First-principles data

Task: estimate the HSE12 result for a (010)-oriented surface of orthorhombic FrAgS in Cmcm, orthorhombic (13.7 Å film).
Answer: electron affinity 1.81 eV

Q: What does r²SCAN give for the Cd_Ti defect in C54 TiSi2 in Fddd, orthorhombic (1 in 12)?
A: The substitution energy is 4.34 eV.